Computed values

We ran r²SCAN on a Zn atom (neighbours O at 1.93, 1.93 and 1.95 Å; H at 1.68 Å; nearest metal In at 3.15 Å; 1.68 Å from the defect) at interstitial H (charge -1; as H on metal; nearest metals Zn at 1.7 Å, In at 1.9 Å, Zn at 2.2 Å, Zn at 3.3 Å and In at 3.5 Å) in amorphous 5:1:6 indium-gallium-zinc oxide (remark: not checked against measurements; a learned potential made the glass; usually not the lowest form at this charge; without the cell's charged background, about 0.2 eV higher per unit of positive charge; with the core hole its sign may differ) and found that its initial-state Zn 1s core-level shift (CLS) from the mean Zn binding energy in the defect-free film is 0.17 eV and its Zn 1s binding energy shift without final-state effects, relative to the same atom in the absence of the defect is 0.17 eV.
When interstitial C at the coincidence interface of Si-terminated NiSi2(111) with O-terminated α-quartz SiO2(0001) (one solute atom per 0.88 nm², matched at 7:4 surface cells, rotated by 19.1°, SiO2 strained by 2.4% and 2.4%) is calculated with r²SCAN (remark: not checked against measurements; an idealized interface, with no sites tried inside the SiO2; the partner has distorted), the E_seg at the most stable site, relative to a bulk NiSi2 interstitial site (negative = bound) is -2.25 eV.
When disilicon dinitride oxide (Si2N2O) in Cmc21 (sinoite structure, axes c < b < a, in tension along [010], other stresses relaxed) is calculated with r²SCAN, the energy relative to the unstrained structure at 15% tensile strain is 189.4 meV per atom, the energy relative to the unstrained structure at 17.5% tensile strain is 253.2 meV per atom, the energy relative to the unstrained structure at 20% tensile strain is 323.5 meV per atom, the energy relative to the unstrained structure at 22.5% tensile strain is 399.3 meV per atom, the energy relative to the unstrained structure at 25% tensile strain is 479.3 meV per atom and the energy relative to the unstrained structure at 27.5% tensile strain is 562.2 meV per atom.
We ran harmonic transition-state theory on r2SCAN+rVV10//rev-vdW-DF2 on the reaction Ru(cymene)(chd)* + O* → Ru(chd)* + cyclo[C(CH(CH3)2)CHCHC(CH3)(O)CHCH]* on Ru(10-11) (chd: 1,3-cyclohexadiene, cymene: p-cymene) (remark: the same calculation in rev-vdW-DF2 missed its lab check on barriers; the path may rise further; only an estimate, as no saddle converged) and found that its log10 k_fwd (s⁻¹ per site, unit coverages) at 200 °C is -5.4, its log10 k_fwd (s⁻¹ per site, unit coverages) at 300 °C is -2.2 and its log10 k_fwd (s⁻¹ per site, unit coverages) at 400 °C is 0.1.
When the elementary step Al(N(CH3)2)2(EtCp)(ads) → Al(N(CH3)2)2(ads) + EtCp(ads) on NiAl(100) (Al termination) is calculated with RPBE//rev-vdW-DF2 (remark: the barrier may be far too high, as the path may not begin at the reactant's lowest pose; an earlier saddle may be higher; no saddle was found on the path), the E_max of the proposed path vs. gas-phase reactant is -1.66 eV.
We ran r²SCAN on Ti on Mo's site next to interstitial H in 2H-MoS2 in P63/mmc (2H polytype, at the measured lattice, charge -1, Cs symmetry, local vibrational mode: the 2nd highest of 3, a bend or wag of H across its bond to S) (remark: the structure may be metastable in r2SCAN) and found that its harmonic frequency is 573 cm⁻¹ and its harmonic LVM frequency with S-34 replacing one S-32 atom located 1.35 Å from the defect's H atom is 570 cm⁻¹.
When F replacing O neighboring a Mg monovacancy in periclase (magnesium oxide) (charge +2, spin 3/2, about C2v symmetry, nucleus: O with 6 Mg at 2.08 to 2.14 Å, 2.93 Å from the atom with the most spin, mean of 4 alike) is calculated with HSE (remark: HSE06, which gave the structure, may spread the hole too far), the l = 1 component of the spin population in the atom's PAW sphere is 0.028 electrons.
When the second transition state (TS2) in the mechanism by which HF cleaves the Si–Ge bond of Si(GeH3)(OH)F-GeH3 (a cluster representing SiGe) in water (3 further explicit waters, etchant at 1 mol/L, associative path; at this point: Si-Ge breaks) is calculated with ωB97M-V/SMD//B3LYP-D4, the bond order (Wiberg) of the Si–Ge linkage to the departing fragment is 0.17, the IAO atomic charge at the Si centre is 1.59 e and the IAO charge on the leaving Ge is -0.38 e.